Simulation summary

compound & case & theory & remark & result \\
\hline
bare Mo(110) & reaction [C4H9S]* + Ta(NtBu)(NMe2)3 → NMe2* + [C4H9S]Ta(NtBu)(NMe2)2 (Ta(NtBu)(NMe2)3 = (tert-butylimido)tris(dimethylamido)tantalum) at a full inhibitor layer of butanethiol (bound by BuSH → C4H9S* + ½ H2; 5.9 per nm²), less one molecule per cell,, 1.54 nm² cell & r²SCAN+rVV10 & not checked against measurements; a structure isn't fully relaxed; a surface atom is drawn up, over an unknown barrier; from a constrained structure, not a true saddle; its electronic state is in doubt & activation barrier (from the adsorbed state) 6.62 eV \\
bare TiN(100) & MoCl5 adsorbed on a full inhibitor layer of diethyl disulfide (bound by Et2S2 → 2 C2H5S*; 2.8 per nm²), less one molecule per cell,, 1.78 nm² cell & r²SCAN+rVV10 & not checked against measurements; the adsorbed precursor is ionized, so this holds only at about one per cell & molecular adsorption energy (negative if bound) -1.99 eV \\
clean Ru(0001) & reaction SiC4H10* + SiC4H9* + H* → Si2C4H11* + C4H9* at a full inhibitor layer of butylsilane (bound by SiH3(nBu) → SiC4H10* + H2; 6.3 per nm²), 1.57 nm² supercell & r²SCAN+rVV10 & this method missed its lab check on layers' densities and losses & activation barrier 2.56 eV \\
dehydrated a-SiO$_2$ (1.4 free OH nm⁻², strained and exposed Si) & reaction C6H6N* + H2 → aniline + H* at a full inhibitor layer of aniline (bound by aniline → C6H6N* + H*; 1.4 per nm²), surface cell area 1.45 nm², p = 10 Pa & transition-state theory on r²SCAN+rVV10 & this method missed its lab check on layers' densities and losses; one patch of a glass that a learned potential made; the slab has a lower form & Arrhenius activation energy of desorption of the gaseous product (250 °C) 0.45 eV; log10 of the prefactor of desorption of the gaseous product in s⁻¹ (250 °C) 16.0; log10 of the rate constant of desorption of the gaseous product in s⁻¹ (250 °C) 11.7 \\
amorphous HfO$_2$ surface with an OH density of 6.7 nm⁻² & reaction C8H11O3Si* + H* → C8H12O3Si at a full inhibitor layer of trimethoxy(phenyl)silane (bound by SiPh(OMe)3 + H* → SiC8H11O2* + CH4O; 2.5 per nm²), 1.19 nm² supercell & transition-state theory on ωB97M-V//r²SCAN+rVV10 & r2SCAN+rVV10 missed its lab check on layers' densities and losses; an unconfirmed saddle; one patch of a glass that a learned potential made; with estimated vibrations & Arrhenius activation energy of the forward reaction (250 °C) 1.23 eV; log10 of the rate constant of the forward reaction in s⁻¹ (250 °C) 1.1; log10 of the reverse rate constant in s⁻¹ (250 °C) 7.8 \\
clean W(110) & H2 adsorbed on a full inhibitor layer of trimethylamine (bound by NMe3 → C3H8N* + ½ H2; 3.4 per nm²), 1.48 nm² supercell & r²SCAN+rVV10 & - & change in the cell's dipole moment on adsorption (positive if its positive end points outward) 0.02 e Å; change in work function on adsorption -0.02 eV; zero-point correction to the adsorption energy 0.04 eV \\
amorphous Si$_3$N$_4$, surface groups: 4.3 NH$_2$/nm² + 4.3 NH/nm² & reaction [C6H5O]* + Ru(tmm)(CO)3 → [C6H5O]Ru(tmm)(CO)2* + CO (Ru(tmm)(CO)3 = tricarbonyl(trimethylenemethane)ruthenium) at a full inhibitor layer of phenol (bound by phenol → C6H5O* + H*; 1.7 per nm²), 1.16 nm² supercell & optB88-vdW//r²SCAN+rVV10 & not checked against measurements; a product has no bond to the surface, and might desorb; its edge-sharing tetrahedra may be unusually reactive; one patch of a glass that a learned potential made; the slab has a lower form & reaction energy (from the separated reactants to the adsorbed products) 0.68 eV; reaction energy (from the separated reactants to the separated products) 0.95 eV \\
clean Cu(111) & reaction SiH(NMe2)3 → Si(NMe2)3* + H* (SiH(NMe2)3 = tris(dimethylamino)silane) at a full inhibitor layer of butanethiol (bound by BuSH → C4H9S* + ½ H2; 6.1 per nm²), 1.48 nm² supercell & optB88-vdW//r²SCAN+rVV10 & not checked against measurements; a structure isn't fully relaxed; a surface atom is drawn up, over an unknown barrier; from a constrained structure, not a true saddle; its electronic state is in doubt & transition-state energy (relative to the separated reactants) 3.07 eV; activation barrier (from the adsorbed state) 3.71 eV; shift of the transition-state energy by the inhibitor (inhibited less uninhibited surface, each at its best site) 3.70 eV \\
amorphous Al$_2$O$_3$ surface with an OH density of 7.2 nm⁻² & reaction SiMe2Cl2 → SiMe2Cl* + Cl* (with one of the surface's OH pulled off it and onto the Si in the product's settled form, so that the unit has no bond to the surface; SiMe2Cl2 = dichlorodimethylsilane), 1.11 nm² supercell & r²SCAN+rVV10 & one patch of a glass that a learned potential made; the slab has a lower form & Si-O distance at the transition state (a bond that the reaction forms) 1.96 Å; Cl-Al distance at the transition state (a bond that the reaction forms) 2.54 Å; Si-Cl distance at the transition state (a bond that the reaction breaks) 2.36 Å; lower bound on the transition state's imaginary frequency 68 cm-1 \\